{"compound": "Pb2GeSn", "space_group": "P3m1", "method": "DFT-LDA", "density of states within about 0.2 eV of the Fermi level [states/eV per atom]": 0.581}
{"compound": "monoclinic YInTaNbO₈", "space_group": "P2, no. 3", "method": "MACE-MPA-0 (machine-learned potential)", "remark": "without LO-TO splitting", "highest zone-center phonon frequency [cm-1]": 770}
{"compound": "Ca6BiPbN2", "space_group": "Fm-3m", "method": "GGA-PBEsol", "lowest optical phonon at the zone centre (negative if imaginary) [cm⁻¹]": 70.13}
{"compound": "trigonal TaMoS₂Se₂", "space_group": "P3m1, no. 156", "system": "-1.5% biaxial strain in the (0001) plane", "method": "GGA-PBE", "density of states within about 0.2 eV of the Fermi level [states/eV per atom]": 0.429}